With rev-vdW-DF2, we obtain for solid Fe(C5H4SiMe3)2 (C5H4SiMe3 has SMILES C[Si](C)(C)c1cc[cH-]c1) (molecular solid crystallizing in P21/c, primitive cell containing 2 formula units) a mean r(Fe–C) of 2.046 Å, a shortest nonbonded H...H distance between molecules of 2.29 Å, a shortest intermolecular C···H distance of 2.89 Å and a shortest nonbonded C...C distance between molecules of 3.61 Å.
With rev-vdW-DF2, we obtain for solid Fe(PH3)(CO)4 (molecular crystal, space group Cc, 2 formula units per primitive cell) a mean r(Fe–C) of 1.775 Å, a mean r(Fe–P) of 2.229 Å, a shortest intermolecular C···H distance of 2.69 Å, a shortest intermolecular P···O distance of 3.31 Å, a shortest intermolecular O···H distance of 2.65 Å and a shortest intermolecular Fe···O distance of 3.95 Å.